Computed values

SevenNet-0 (machine-learned potential) gives a vanadium dopant on a Ti site in L12 TiAl₃ (1 of 8 replaced) a substitution energy of 0.8 eV. r²SCAN+D3(BJ) gives an ultrathin sheet of ordered PtS₀.₅Se₁.₅ (No. 11) (1L nanosheet) an ionization energy of 6.1 eV. r2SCAN predicts that the (11-20) surface of CsReCl6 (R-3) (14.0 Å film) has a magnetic moment of 0.2 μB per atom. LDA predicts that a neutral K-site vacancy (V(K)) in KSO₄ (No. 2) (calculated in a cell of 24 atoms) has a net spin moment of the cell of 1 μB and a largest spin moment on one atom of 0.276 μB. PBEsol+DMFT gives the (101) surface of Sr3Co2O4Cl2 (I4/mmm) (7.6 Å film) a theoretical band gap of 1.6 eV. vdW-DF gives a N dopant on a P site (N(P)) (site 3 of 3) in ordered In₀.₆Al₀.₄P₀.₆Sb₀.₄ (No. 8) (1 of 9 replaced) (remark: doubtful: it includes the strain energy of another functional's geometry) a substitution energy of 0.5 eV. r²SCAN+rVV10 gives a neutral Y-site vacancy (v(Y)) (6-fold site) in Y₃VO₇ (No. 20) (calculated in a cell of 44 atoms) (remark: doubtful) a theoretical widest gap near the Fermi level of 0.807 eV. r2SCAN gives PbSn₂S₂Se (No. 36) a theoretical band gap of 1.0 eV. vdW-DF-cx predicts that the (110) face of VW₂Cr₃ (No. 123) (film 6.3 angstroms in thickness) has a density of states within about 0.2 eV of the Fermi level of 1.239 states/eV per atom. r2SCAN gives the (110) face of K₂MnH₆ (No. 225) (film 11.4 angstroms in thickness) a largest spin moment on one atom of 2.567 μB. HSE06 predicts that TmZnSn₂ (No. 129) has a density of states within about 0.2 eV of the Fermi level of 0.422 states/eV per atom, a spin polarisation near the Fermi level of -11.61 % and a largest spin moment on one atom of 1.136 μB. optPBE-vdW predicts that an ultrathin sheet of WSTe has a theoretical widest gap near the Fermi level of 1.200 eV and a theoretical gap between filled and empty levels of 1.200 eV.